Computed values

The point defect As_{Ge} (site 1 of 7) in Ge7Si6C3 [R3m] (4.76% As) was studied in LDA, where its DOS within ~0.4 eV of EF equals 0.163 states/eV per atom. Within MS-PBEl, the point defect Bi_{Se} (site 3 of 4) in Ta3RuSe8 [Cm] (1 in 16) (remark: doubtful: the cells may differ in a second way, such as a distortion that only some of them made, so their differences needn't come from the stated change) is found to have a DOS within ~0.4 eV of EF of 0.366 states/eV per atom. Within PBEsol, the neutral point defect V_{W} in W2Mo2Ir3Pt [Pmm2] (32-atom cell) is found to have a DOS within ~0.4 eV of EF of 0.694 states/eV per atom. Within r²SCAN-L, Ag14InSn [P4/mmm] is found to have a DOS within ~0.4 eV of EF of 0.288 states/eV per atom.